Calculated properties

compound	symmetry	method	result
marcasite LiO2	Pnnm	r2SCAN	electron effective mass along [001] 1.2 m0; electron effective mass along [100] 24 m0; conduction-band effective mass along b 49 m0
CsRb3Bi2O5	Cm	r2SCAN	me* at 7° from [101] 0.83 m0; me* at 8° from [10−1] 1.4 m0; conduction-band effective mass along b 3.9 m0
SbP4O12	P21	r2SCAN	conduction-band effective mass along b 2.9 m0; effective electron mass at 19° to the a* axis 4.9 m0; electron effective mass along a direction 19° from [001] 18 m0
PtN2Se2	C2/m	r²SCAN+rVV10	electron effective mass along [100] 0.43 m0; conduction-band effective mass along b 0.45 m0; out-of-plane (⊥ ab) electron effective mass m* 7.3 m0
Rb3TcN3	P21/c	r2SCAN	me* at 22° from [101] 2.2 m0; effective mass of electrons in the [10−1] direction 4.4 m0; conduction-band effective mass along b 4.8 m0
Na2CeGeSe4	P2/m	r²SCAN+rVV10	conduction-band effective mass along b 7.5 m0
C26H39Cl2DyN2O4	C2	r²SCAN+rVV10	me* at 17° from [10−1] 40 m0
BaCaV2O7	Pnma	r2SCAN	conduction-band effective mass along b 2.8 m0; electron effective mass along [001] 3.6 m0
AlVW2O8	P2/c	r²SCAN+U	conduction-band effective mass along b 3.0 m0; effective electron mass at 22° to the a* axis 5.0 m0; me* at 2° from [10−1] 14 m0
KTaSi3O9	P-6c2	r2SCAN	effective mass of conduction electrons within the a–b plane 41 m0; electron effective mass along [001] 1.2 m0
Hg3TeS2F6	P-3m1	r²SCAN+rVV10	effective mass of conduction electrons within the a–b plane 1.6 m0; electron effective mass along [001] 1.8 m0
abhurite (Sn21O6(OH)14Cl16)	-	r2SCAN	effective mass of conduction electrons within the a–b plane 5.6 m0; electron effective mass along [001] 1.4 m0
Bi2NpMoO8	Cmmm	r2SCAN	conduction-band effective mass along b 0.29 m0; electron effective mass along [100] 12 m0; electron effective mass along [001] 15 m0
Y2Ti4O11	C2/c	r2SCAN	electron effective mass along a direction 2° from [001] 7.8 m0; conduction-band effective mass along b 10 m0; effective electron mass at 2° to the a* axis 27 m0
Ba3Ni6V2O8(AsO4)4	P1	r²SCAN+U	electron effective mass along [100] 23 m0
C3H4N2O2	C2/c	r²SCAN+rVV10	electron effective mass at 17° from the normal to the ab plane 1.3 m0; conduction-band effective mass along b 2.2 m0; electron effective mass along a direction 17° from [100] 2.9 m0
Ba3Rh(BO3)3	R-3	r2SCAN	effective mass of conduction electrons within the a–b plane 15 m0; electron effective mass along [001] 2.5 m0
NaLaZr2O6	Imm2	r2SCAN	electron effective mass along [100] 0.64 m0; electron effective mass along [001] 0.84 m0; conduction-band effective mass along b 10 m0
Y3ONTe2	Pnma	r2SCAN	conduction-band effective mass along b 0.29 m0; electron effective mass along [100] 5.3 m0
Ca2Ag3USe6	C2/m	r²SCAN+rVV10	conduction-band effective mass along b 1.8 m0; electron effective mass at 18° from the normal to the ab plane 2.4 m0; electron effective mass along a direction 18° from [100] 9.4 m0
SrScO(BO3)	Pnma	r2SCAN	conduction-band effective mass along b 1.2 m0; electron effective mass along [001] 6.0 m0; electron effective mass along [100] 11 m0
calcium zinc oxysulfide (CaZnOS)	Pnma	r2SCAN	conduction-band effective mass along b 0.28 m0; electron effective mass along [001] 0.31 m0; electron effective mass along [100] 0.39 m0
Ag2HF3	P-1	r2SCAN	me* at 8° from [10−1] 0.42 m0; me* at 19° from [111] 0.58 m0; conduction-band effective mass 11° off the ac-plane normal 0.66 m0
K4CeAc3S8	R-3m	r²SCAN+rVV10	effective mass of conduction electrons within the a–b plane 10 m0
Hg3SnTe2F6	P-3m1	r²SCAN+rVV10	effective mass of conduction electrons within the a–b plane 0.47 m0; electron effective mass along [001] 0.71 m0
YScIn2O6	R3	r2SCAN	effective mass of conduction electrons within the a–b plane 0.42 m0; electron effective mass along [001] 0.39 m0
BaSrAl4O8	Imm2	r2SCAN	electron effective mass along [001] 0.41 m0; conduction-band effective mass along b 0.44 m0; electron effective mass along [100] 0.46 m0
CsSmZnTe3	Cmcm	r²SCAN+rVV10	electron effective mass along [100] 0.23 m0; electron effective mass along [001] 1.2 m0; conduction-band effective mass along b 3.4 m0
LiSrGdS3	C2/m	r2SCAN	conduction-band effective mass along b 0.31 m0; electron effective mass along [001] 0.43 m0; effective electron mass along a* 1.1 m0
ErYMgS4	Imma	r2SCAN	electron effective mass along [100] 0.47 m0; electron effective mass along [001] 0.48 m0; conduction-band effective mass along b 0.48 m0
MnN	P-1	r2SCAN	electron effective mass along a direction 5° from [100] 0.29 m0; electron effective mass at 18° from the normal to the ab plane 1.5 m0; conduction-band effective mass 22° off the ac-plane normal 3.7 m0
RaSbO2Cl	Cmcm	r2SCAN	electron effective mass along [001] 0.49 m0; electron effective mass along [100] 0.95 m0; conduction-band effective mass along b 2.1 m0